First-principles data

crystal; space group; case; functional; remark; surface energy [J/m2]
CdCl2F2Rb2; I4/mmm, tetragonal; (100) facet, 9.1 Å film; PET-MAD-S 1.6 (machine-learned potential); -; 0.33
O2Y; C2/m, monoclinic; (010) facet, 9.3 Å film; LAK; doubtful: it includes the strain energy of another functional's geometry; 1.56